DFT results

tetragonal (P42/nmc) Hf0.5Zr0.5O2 with Ce on 12.5% of the cation sites, stress-free, one quasi-random Hf14Zr14Ce4O64 cell | r2SCAN+rVV10 | effective coordination number (ECN) of Ce 7.5 | average bond length l_av of Ce 2.294 Å | effective coordination number (ECN) of Hf 6.5 | average bond length l_av of Hf 2.142 Å | effective coordination number (ECN) of Zr 6.8 | average bond length l_av of Zr 2.165 Å
bare bixbyite In2O3(111), reaction In* + BCl3(g) → [1 B in In's place]* + InCl3(g) at a top In atom (originally bonded to 5 O), 1.78 nm² cell | r2SCAN+rVV10 (remark: not checked against measurements) | reaction energy ΔE of the surface conversion 0.10 eV